Crystal & Space group & Case & Functional & Remark & Result \\
\hline
In3B3P5As & P3m1 & Ge substituting for In (site 2 of 3), 1 in 9 & DFT (r2SCAN) & - & substitution energy 0.5 eV \\
(110) Ti4Rh5Al surface & P4/mmm & 4.1 Å thin film & hybrid DFT (HSE06) & - & electron work function 4.3 eV \\
TiRh5Ga4 & P4/mmm & - & r2SCAN+D3(BJ)-ATM & - & N(E) within ~0.2 eV of EF 0.382 states/eV per atom \\
WSSe & Pm & atomically thin sheet, N = 2 layers & DFT-LDA & - & electron effective mass 0.41 m₀ \\
Cr2Ir & Fd-3m & neutral Cr vacancy defect, supercell of 24 atoms, under iridium-rich conditions & r2SCAN-L & doubtful: it includes the strain energy of another functional's geometry & defect formation enthalpy ΔHf 0.8 eV \\
MgHgS2 & Cm & (010) surface, 3.8 Å film & DFT (PBEsol) & - & ionization energy 5.9 eV \\
In2Ga2S3Te & Pm & Pb dopant on an In site (6-fold site), 1 out of 8 & DFT (r2SCAN) & - & cell length a 4.929 angstrom; cell length b 3.920 angstrom; c-axis lattice parameter 10.53 angstrom; average nearest-neighbor distance at the 6-coordinate dopant site 3.080 angstrom; change in average atomic volume 0.991 % \\
TaNbInC & P-6m2 & - & hybrid DFT (HSE06) & - & N(E) within ~0.4 eV of EF 0.341 states/eV per atom \\
Cd7HgS8 & P3m1 & - & TPSSh & - & computed largest energy gap near the Fermi level 1.533 eV; computed HOMO-LUMO gap 1.533 eV \\
ScPd2In2 & P-3m1 & neutral Pd antisite on the Sc site, 30-atom supercell & DFT (PBEsol) & - & N(E) within ~0.4 eV of EF 0.401 states/eV per atom \\
(110) beta-PtO2 surface & Pnnm & 6.4 Å thin film & TASK & - & electron affinity (EA) 6.6 eV \\
Cu3Ge & P63/mmc & neutral N interstitial, 24-atom cell, Cu-rich & DFT (r2SCAN) & - & defect formation enthalpy ΔHf 2.4 eV \\